DFT results

Calculations on K7LiSi8 (Pa-3) with r²SCAN yield a density of 1.72 g/cm³, an energy above competing phases of -16 meV/atom and a cohesive energy of 2.98 eV/atom.

With r²SCAN+rVV10, we obtain for NaLiAl2Te4 (I-42m) a density of 3.90 g/cm³, an energy above competing phases of 57 meV/atom and a cohesive energy of 3.28 eV/atom.

With r²SCAN, we obtain for Y7In3O2 (I4/mmm) a density of 5.82 g/cm³, an energy above competing phases of 41 meV/atom, a cohesive energy of 4.88 eV/atom and a states at Fermi level of 0.45 per eV per atom.

With r²SCAN, we obtain for Y3Pt2Ge3 (Cmcm) a density of 8.90 g/cm³, an energy above competing phases of -3 meV/atom, a cohesive energy of 5.59 eV/atom and a states at Fermi level of 0.24 per eV per atom.

Calculations on LuY2PtC (C2/m) with r²SCAN yield a density of 8.79 g/cm³, a cohesive energy of 5.94 eV/atom and a states at Fermi level of 0.515 per eV per atom.

With HSEsol, we obtain for Ag7CuAl7BTe16 (P2) a density of 5.49 g/cm³ and an energy above competing phases of 78 meV/atom.

Calculations on HfSe5 (Cmcm) with r²SCAN+D4 yield a density of 6.02 g/cm³, an energy above competing phases of 27 meV/atom and a states at Fermi level of 0.00 per eV per atom.

Calculations on NdNiAl (P-62m) with r²SCAN yield a density of 6.60 g/cm³, an energy above competing phases of 8 meV/atom and a states at Fermi level of 0.72 per eV per atom.

Calculations on ZrTe3 (P21/m) with r²SCAN+rVV10 yield a density of 6.67 g/cm³, an energy above competing phases of -16 meV/atom, a cohesive energy of 4.20 eV/atom and a states at Fermi level of 0.30 per eV per atom. In the lab, ZrTe3 (P21/m) shows a density of 6970 kg/m³.

Calculations on SrZr4N6 (P2/m) with r²SCAN yield a density of 5.48 g/cm³, an energy above competing phases of 24 meV/atom and a cohesive energy of 6.58 eV/atom.

Calculations on Ta5CN4 (Amm2) with r²SCAN yield a density of 14.83 g/cm³, an energy above competing phases of 84 meV/atom, a cohesive energy of 7.76 eV/atom and a states at Fermi level of 0.40 per eV per atom.

Calculations on Ca7YCu6O12Cl4 (Amm2) with r²SCAN+rVV10 yield a density of 4.46 g/cm³, an energy above competing phases of 22 meV/atom, a cohesive energy of 5.09 eV/atom and a states at Fermi level of 0.09 per eV per atom.